Simulation summary

r²SCAN+rVV10 gives YNb2O6 in No. 12 a ΔE_f of -3.2 eV per atom.
DFT (r2SCAN) predicts that Mg3GeO5 in No. 186 has a mass density of 3.68 g cm⁻³, an energy relative to competing phases of 168 meV atom⁻¹ and a cohesion energy of 5.07 eV per atom.
r²SCAN, with HSE06's ε∞ predicts that Gd3AlS6 in No. 36 has a highest optical phonon frequency for q → 0 including the nonanalytic term of 479 cm⁻¹.
DFT (r2SCAN) predicts that NaBiO3 in No. 62 has an interband spacing to the next-higher band at the electron band edge of 1.86 eV, a minimum splitting between the top two valence bands near the VBM of 0.00 eV, a hole effective mass in the lightest direction of 3.93 m₀, a m_h* along the heaviest direction of 8.81 m₀, an energy separation between the VBM and the opposite-spin valence band edge of 0.00 eV and a splitting between the top two valence bands at the VBM of 0.04 eV.
DFT (r2SCAN) gives CaMg4Ag2 in No. 136 a mass density of 3.70 g cm⁻³, an energy relative to competing phases of 8 meV atom⁻¹, a cohesion energy of 2.28 eV per atom and an electronic density of states at the Fermi level N(E_F) of 0.39 per eV per atom.
r²SCAN's bands fitted to HSE06's (with spin-orbit coupling) predicts that ScSI in No. 59 has an E_CBM − E_VBM of the bands used (HSE06+SOC) of 2.47 eV.
PBEsol against the same mixture relaxed again gives C49 HfSi2 in Cmcm (compare: mixture) a PBEsol energy relative to the mixture of competing phases of -63 meV atom⁻¹.
r²SCAN+rVV10 gives Cu2MgSnTe4 in I-42m a ΔE_f of -0.4 eV per atom.
DFT (r2SCAN) gives MoCr3 in No. 63 a cell volume per atom of 14 Å³/atom.
DFT (r2SCAN) predicts that Ti3NbN4 in No. 221 has a cell volume per atom of 10 Å³/atom.
r²SCAN+DMFT at 600 K, paramagnetic, with an assumed rate for phonons predicts that LaIrO4 in No. 14 has a DMFT resistivity at 600 K of 357 uOhm cm.
anisotropic Eliashberg theory in r²SCAN gives Sc2ZrN3 in Immm a superconducting transition temperature from anisotropic Eliashberg theory with the r2SCAN functional of 0.5 K.